DFT results

| Formula | Symmetry | Case | Functional | V/N [Å3/atom] |
|---|---|---|---|---|
| rhombohedral PbAgAuCo | R3̄m | under 5 GPa pressure | PET-OMat-S (machine-learned potential) | 17.6 |
| monoclinic ZnHg₂Te₃ | C2 | - | DFT-PBE | 31.8 |